Simulation summary

Ni in Fm-3m, free-standing 1.8 nm thick (111) film, 9 atomic layers by RPBE on rescaled PBEsol geometries → density of states at the Fermi level 1.71 states/(eV atom)
tetragonal iron disilicide in P4/mmm, #123, antisite mixing between the sublattices, long-range order parameter 0.74, where 1 is ordered and 0 random, begun with parallel moments by LDA on PBEsol geometries (remark: not fully relaxed) → density of states at the Fermi level 0.46 states/(eV atom), energy above the perfect crystal 0.208 eV/atom
cubic tantalum metal in Im-3m, #229, random distribution of interstitial fluorine, 12.0 per 100 lattice sites by PBEsol (remark: not fully relaxed) → density of states at the Fermi level 0.88 states/(eV atom)
cubic molybdenum in Im-3m, #229, randomly distributed S_Mo substitutional defects, 12.0 per 100 lattice sites by r2SCAN on PBEsol geometries → density of states at the Fermi level 0.62 states/(eV atom)
tetragonal molybdenum disilicide in I4/mmm, #139, free-standing (110) slab, 2.94 nm thick,, 13 atomic layers, with 5.6 N atoms/nm² adsorbed in an ordered layer on the top face by PBEsol on rescaled r2SCAN geometries → density of states at the Fermi level (per atom of the conductor) 0.167 states/(eV atom)
trigonal ditantalum nitride in P-3m1, #164, freestanding 0.82-nm-diameter nanowire oriented along the [10-10] direction, 21 atoms per repeat, as Ta14N7 by PBEsol on rescaled r2SCAN geometries → density of states at the Fermi level 0.818 states/(eV atom)
orthorhombic titanium disilicide in Fddd, #70, randomly distributed Ag_Ti substitutional defects, 6.2 per 100 lattice sites, or 19% of the Ti sites by r2SCAN on PBEsol geometries → density of states at the Fermi level 0.33 states/(eV atom)
Rh in Fm-3m, randomly placed Br atoms on Rh sites, 5.8 per 100 lattice sites by r2SCAN on PBEsol geometries → density of states at the Fermi level 1.2 states/(eV atom)
tetragonal tantalum phosphide in I41md, #109, free-standing (001) slab, 2.85 nm thick,, 20 atomic layers, unlike faces with the top one Ta-terminated by PBEsol + non-self-consistent spin-orbit coupling on rescaled r2SCAN geometries (remark: functionals differ widely on its moments) → density of states at the Fermi level 0.303 states/(eV atom)
cubic intermetallic ScAl in Pm-3m, #221, freestanding 1.01-nm-diameter nanowire oriented along the [110] direction, 20 atoms per repeat, as Al10Sc10 by RPBE on rescaled r2SCAN geometries → density of states at the Fermi level 0.535 states/(eV atom)
amorphous-phase W45Si30N25, melt-quenched by LDA on PBEsol geometries (remark: its elements have begun to separate, so it may depend on the cell's size; a learned potential made the glass) → density of states at the Fermi level 0.41 states/(eV atom)
trigonal intermetallic Ni2Al3 in P-3m1, #164, free-standing (11-20) slab, 0.4 nm thick,, 2 atomic layers by r2SCAN → density of states at the Fermi level 0.706 states/(eV atom)
CuAl2 in I4/mcm, randomly placed Ga atoms on Al sites, 6.2 per 100 lattice sites, or 9% of the Al sites by PBEsol → density of states at the Fermi level 0.33 states/(eV atom)
cubic purple gold in Fm-3m, #225, freestanding 1.49-nm-diameter nanowire oriented along the [110] direction, 41 atoms per repeat, as Al27Au14 by r2SCAN (remark: partly reconstructed from the ideal cut) → density of states at the Fermi level 0.351 states/(eV atom)
hexagonal vanadium disilicide in P6222, #180, antisite mixing between the sublattices, long-range order parameter 0.76, where 1 is ordered and 0 random, begun with parallel moments by PBEsol → density of states at the Fermi level 0.50 states/(eV atom), energy above the perfect crystal 0.213 eV/atom
tetragonal intermetallic Os2Al3 in I4/mmm, #139, freestanding 0.47-nm-diameter nanowire oriented along the [100] direction, 4 atoms per repeat, as Al2Os2 by PBEsol on rescaled r2SCAN geometries (remark: the relaxation wasn't fully converged) → density of states at the Fermi level 0.752 states/(eV atom)
amorphous-phase W48B12N40, melt-quenched by LDA on PBEsol geometries (remark: some light atoms bonded to each other; not fully relaxed; a learned potential made the glass) → density of states at the Fermi level 0.37 states/(eV atom)
cubic aluminum in Fm-3m, #225, randomly distributed In_Al substitutional defects, 25.0 per 100 lattice sites by r2SCAN on PBEsol geometries (remark: a cell changed shape, which a film might not allow) → density of states at the Fermi level 0.41 states/(eV atom)
cubic tantalum monocarbide in Fm-3m, #225, free-standing (111) slab, 0.64 nm thick,, 5 atomic layers, both faces Ta-terminated by PBEsol on rescaled r2SCAN geometries → density of states at the Fermi level 0.706 states/(eV atom)
TiSi in Pnma, free-standing 1.02 nm diameter [100] nanowire, 36 atoms per repeat, as Ti18Si18 by PBEsol on rescaled r2SCAN geometries (remark: functionals differ widely on its moments) → density of states at the Fermi level 0.709 states/(eV atom)
Ru in P63/mmc, randomly placed Ag atoms on Ru sites, 3.1 per 100 lattice sites by PBEsol → density of states at the Fermi level 0.85 states/(eV atom)
Al3Hf in I4/mmm, free-standing 0.81 nm diameter [100] nanowire, D022 structure, 12 atoms per repeat, as Al9Hf3 by RPBE on rescaled r2SCAN geometries (remark: functionals differ widely on its moments) → density of states at the Fermi level 0.693 states/(eV atom)
tetragonal titanium aluminide in P4/mmm, #123, freestanding 1.01-nm-diameter nanowire oriented along the [100] direction, indices of the four-atom cell, 20 atoms per repeat, as Al10Ti10 by PBEsol on rescaled r2SCAN geometries → density of states at the Fermi level 1.03 states/(eV atom)